formula & space group & case & method & result \\
\hline
monoclinic Pb$_{2}$VI$_{6}$ & C2/m, No. 12 & on the lattice of VSn2I6 & r2SCAN+rVV10 & wavenumber of the lowest-lying optical phonon at the Brillouin zone centre (negative if imaginary) 15.01 cm-1 \\
tetragonal SiGe$_{7}$ & P$\bar{4}$m2, No. 115 & -3% uniaxial strain along [110], other dimensions held & GGA-PBEsol & strain energy per atom 7.931 meV atom⁻¹; axial stress under uniaxial loading (tensile positive) -3.826 GPa \\
trigonal PtHfSSe$_{3}$ & P3m1, No. 156 & - & rVV10 & shear modulus (VRH average) 24.09 GPa; polycrystalline Young's modulus (Hill) 60.25 GPa; elastic stiffness coefficient c$_{11}$ 129.1 GPa; elastic stiffness coefficient c$_{12}$ 34.31 GPa; elastic stiffness coefficient c$_{13}$ 17.53 GPa \\
diamond (C) & - & +2.4% uniaxial strain along [111] & r2SCAN+D4 & strain energy per atom 11.87 meV atom⁻¹; axial stress under uniaxial loading (tensile positive) 27.50 GPa \\
Mg3HgS4 & Cmmm & - & HISS & wavenumber of the lowest-lying optical phonon at the Brillouin zone centre (negative if imaginary) 61.79 cm-1 \\
monoclinic IrN$_{2}$ & P2$_{1}$/c, No. 14 & +1.2% uniaxial strain along [010] & HSE06 hybrid DFT & cell parameter a 4.794 Å; b 4.930 Å; cell parameter along the c axis 4.835 Å; crystallographic density D$_{x}$ 13.45 g/cm3; mean nearest-neighbor separation 1.622 Å; smallest first-neighbour distance of iridium 2.030 Å \\
Hg4SSeTe2 & I-42m & - & PET-MAD-S 1.6 (machine-learned potential) & bulk modulus K 44 GPa \\
Mg2Zn3HgO6 & C2 & - & BEEF-vdW & atomic volume 11.1 Å³ per atom \\